Computed values

crystal, space group, method, volume [Å³/atom]
Rb2Hg3O4, Ibam, r²SCAN, 19.4
Ba₂NaCsI₄, P2₁/c, r2SCAN+rVV10, 44.2